First-principles data

Substitutional tin on the gallium site neighboring zinc on the gallium site in monoclinic InGaZnO4 (P2/m) (Ga and Zn ordered in rows, charge +1, spin 1/2, about C1 symmetry, nucleus: Zn with 4 O at 1.93 to 1.97 Å, 2.54 Å from the atom with the most spin) was studied in DD-PBE0 on HSE06 geometries (remark: the isotropic part lacks core polarization), where its ⁶⁷Zn Fermi contact parameter a equals -17.0 MHz and its axial hyperfine parameter b(⁶⁷Zn) (where A∥ = a + 2b) equals 2.15 MHz.
Within r2SCAN on HSE06 geometries, substitutional ruthenium on the zinc site in wurtzite ZnO (charge 0, spin 2, about Cs symmetry, nucleus: Zn with 4 O at 1.96 to 1.97 Å, 3.15 Å from the atom with the most spin, mean of 2 alike) (remark: the isotropic part lacks core polarization) is found to have a ⁶⁷Zn Fermi contact parameter a of -0.85 MHz and an axial hyperfine parameter b(⁶⁷Zn) (where A∥ = a + 2b) of -0.27 MHz.
Substitutional fluorine on the oxygen site neighboring substitutional zinc on the gallium site in beta-Ga2O3 (C2/m) (charge +1, spin 1/2, on the Ga site with 4 O at a mean 1.84 Å and the O site with 3 Ga at a mean 1.91 Å, about C1 symmetry, nucleus: Zn with 3 O at 1.86 to 1.96 Å and 1 F at 2.02 Å, part of the defect, 1.96 Å from the atom with the most spin) was studied in r2SCAN on HSE06 geometries (remark: the isotropic part lacks core polarization), where its ⁶⁷Zn Fermi contact parameter a equals -12.0 MHz and its axial hyperfine parameter b(⁶⁷Zn) (where A∥ = a + 2b) equals -1.47 MHz.